Tl4WO5 (space group Cc) / r²SCAN / density: 7.50 g/cm³ / energy above competing phases: 22 meV/atom / cohesive energy: 4.46 eV/atom
CsTaTe3 (space group P6_3mc, hexagonal) / r²SCAN / density: 6.19 g/cm³ / cohesive energy: 3.84 eV/atom / states at Fermi level: 0.35 per eV per atom
Fe3AlO6 (space group Ima2, orthorhombic) / r²SCAN / density: 4.62 g/cm³ / energy above competing phases: 72 meV/atom / cohesive energy: 5.48 eV/atom
ThCoAl2Si (space group I4mm) / r²SCAN / density: 7.01 g/cm³ / energy above competing phases: -19 meV/atom / cohesive energy: 5.11 eV/atom / states at Fermi level: 0.29 per eV per atom
LiCuAs (space group P4/nmm, tetragonal), spin polarisation off / r2SCAN+rVV10 / density: 5.37 g/cm³ / cohesive energy: 3.37 eV/atom / states at Fermi level: 0.322 per eV per atom
CdB2S6 (space group P21/c) / GGA-PBE / density: 2.99 g/cm³ / energy above competing phases: 141 meV/atom / cohesive energy: 3.78 eV/atom
Eu2Al3Sn3 (space group Pmmm, orthorhombic) / r²SCAN / density: 6.58 g/cm³ / energy above competing phases: 105 meV/atom / cohesive energy: 3.45 eV/atom / states at Fermi level: 0.56 per eV per atom
MoOsSi (space group Pnma, orthorhombic), spin polarisation off / GGA-PBE / density: 12.09 g/cm³ / cohesive energy: 6.69 eV/atom / states at Fermi level: 0.79 per eV per atom
Ba2TiReO6 (space group P2_1/m, monoclinic) / r2SCAN+U / density: 6.74 g/cm³ / states at Fermi level: 0.075 per eV per atom
Re5Si3 (space group I4/mcm, tetragonal) / r²SCAN / density: 15.59 g/cm³ / cohesive energy: 6.57 eV/atom / states at Fermi level: 0.62 per eV per atom; vs expt.: Re5Si3 (phase not stated): density = 15.44 g/cm³ (X-ray)
rubidium ferrate(VI) (space group Pnma, orthorhombic) / r2SCAN+U / density: 3.78 g/cm³ / energy above competing phases: 54 meV/atom
HPC-bismuth trioxide / r2SCAN+rVV10 / density: 10.35 g/cm³ / energy above competing phases: 36 meV/atom / cohesive energy: 4.04 eV/atom; vs expt.: Bi2O3 (bismite, P21/c): density = 9.37 g/cm³; Bi2O3 (monoclinic, P21/c): cohesive energy = 3.573 eV per atom (0 K)
ScPO4 (space group F-43m) / r²SCAN / density: 1.79 g/cm³ / energy above competing phases: 154 meV/atom / cohesive energy: 6.14 eV/atom; vs expt.: ScPO4 (pretulite, I41/amd): density = 3.71 g/cm³ (calculated from X-ray cell)
CaFeF6 (space group P-1) / r2SCAN+U / density: 3.14 g/cm³
Cs3AgAu2Sb2 (space group C2/m) / r2SCAN+rVV10 / density: 6.62 g/cm³ / energy above competing phases: -5 meV/atom / cohesive energy: 2.86 eV/atom
SrIrSi2As (space group I4mm, tetragonal) / r²SCAN / density: 7.20 g/cm³ / cohesive energy: 4.95 eV/atom / states at Fermi level: 0.27 per eV per atom